Calculated properties

Formula & Case & Functional & Remark & Result \\
\hline
In vacancy near the pseudomorphic In$_{0.5}$Ga$_{0.5}$As/InP(001) interface & 3.7 Å deep in InP, measured from interface 1, 4-fold coordinated by P & TASK & one site in one model; a metastable level in HSE06; the defect moves or rebonds away from this site; the same calculation in HSE06 missed its lab check & thermodynamic charge-state transition energy (+1/0) from the valence band top of In$_{0.5}$Ga$_{0.5}$As 0.56 eV \\
interstitial H near the interface of Al2O3 on In0.5Ga0.5As(110) & 0.3 Å into the amorphous Al2O3 from interface 2, the lower (110) face of In0.5Ga0.5As against Al2O3, bonded to 1 As at charge +1, bonded to 1 Al + 1 Ga at charge -1 & DFT (r2SCAN) & one site in one model; one charge is only metastable; includes a wider rearrangement of the stack; the same calculation in HSE06 missed its lab check & thermodynamic charge-state transition energy (+1/-1) from the valence band top of In$_{0.5}$Ga$_{0.5}$As 0.42 eV \\